First-principles data

Ni4 Si4 Ti3 (No. 12), neutral titanium vacancy (V_Ti) (13-fold site), supercell of 33 atoms; r2SCAN meta-GGA; average outward movement of the atoms coordinating the defect site: -0.028 Å; max. displacement of host atoms: 0.134 Å
Ca3 Cr1 N3 (No. 63); HSE06 hybrid DFT (remark: doubtful: differences from other cells or methods may come from unequal k-meshes, smearings or other settings); maximum spin magnetic moment on a single atom: 0.863 μ_B
(010)-oriented Cu3 Ni1 Pt1 surface (No. 44), film 3.5 angstroms in thickness; r²SCAN+rVV10; average DOS within approximately ±0.2 eV of the Fermi level: 0.666 states/eV per atom; electron spin polarization in an energy window around EF: -44.23 %; maximum spin magnetic moment on a single atom: 0.805 μ_B
(010)-oriented As1 Bi2 S2 surface (No. 12), film 4.0 angstroms in thickness; HSE06 hybrid DFT; IP: 5.32 eV
(11-20)-oriented Ga1 N1 Zr2 surface (No. 160), film 8.1 angstroms in thickness; r2SCAN meta-GGA; work function φ: 2.98 eV
SrCuSb (P63/mmc), (11-20) surface, 6.7 Å film; r2SCAN meta-GGA; CBM depth below vacuum: 3.30 eV
(100)-oriented Ba2 Hf1 S2 Se2 surface (No. 139), film 4.9 angstroms in thickness; PET-OMat-S (machine-learned potential); E_surf: 0.35 J/m²
Cd5S4Se (R-3m), (11-20) surface, 5.8 Å film; HSE06 hybrid DFT (remark: doubtful: it includes the strain energy of another functional's geometry); E_surf: 0.77 J/m²
S4 Se2 Sn3, two-dimensional crystal; r2SCAN meta-GGA; IP: 6.54 eV
Ga2 Pd7 Sc1 (No. 139); PET-OMAD-S (machine-learned potential); bulk elastic modulus: 148 GPa
Cr1 Mn4 Nb5 (No. 123); r²SCAN+rVV10; magnetic moment per atom: 0.08 Bohr magnetons per atom
CdGa2HfO6 (P-3m1), (10-10) surface, 11.9 Å film; r2SCAN meta-GGA; calculated minimum vertical band gap: 1.749 eV
Y2PdGa (Fm-3m), neutral Pd-on-Ga antisite, 32-atom cell, from the pure elements; r²SCAN+SOC; E_form: -0.62 eV
Ba2Au3SnSb4 (C222), Sr substituting for Ba, 1 in 6; r²SCAN+rVV10 (remark: doubtful: it includes the strain energy of another functional's geometry); energy of substitution: 0.65 eV
PdZrWSe6 (Cm), sheet, 1 layer; r²SCAN+D3(BJ) (remark: doubtful); work function φ: 5.62 eV
In1 La1 Rh1 (No. 157); rev-vdW-DF2; average DOS within approximately ±0.4 eV of the Fermi level: 0.727 states/eV per atom
C3 Hf1 Nb1 Ta1 (No. 156), neutral tantalum vacancy (V_Ta) (site 1 of 2), supercell of 48 atoms; DFT (PBEsol); average DOS within approximately ±0.4 eV of the Fermi level: 0.382 states/eV per atom
InGa3P2As2 (Pmm2), Pb substituting for In (next to 2 As and 2 P), 1 in 4; DFT (PBEsol); energy of substitution: 1.48 eV
ErAu4 (I4/m); PET-OMat-S (machine-learned potential); volume: 19.2 Å3/atom
Ag2ClBr (Fmm2), (100) surface, 16.8 Å film; N12-SX; IP: 6.66 eV
(11-20)-oriented Sb1 Sc2 Te1 surface (No. 160), film 8.1 angstroms in thickness; rev-vdW-DF2 (remark: doubtful: it includes the strain energy of another functional's geometry); E_surf: 0.96 J/m²
(001)-oriented Al3 Fe2 surface (No. 139), film 14.2 angstroms in thickness; DFT-LDA; magnetic moment per atom: 0.00 Bohr magnetons per atom
CuAl2-type Ta2Ni (No. 140), aluminum incorporated on the nickel sublattice (Al_Ni), substitution level 1/8; r2SCAN meta-GGA; average DOS within approximately ±0.4 eV of the Fermi level: 0.843 states/eV per atom
F6 Rb2 Zr1 (No. 164), oxygen incorporated on the fluorine sublattice (O_F), substitution level 1/18; r²SCAN+rVV10 (remark: doubtful: it includes the strain energy of another functional's geometry); energy of substitution: 4.07 eV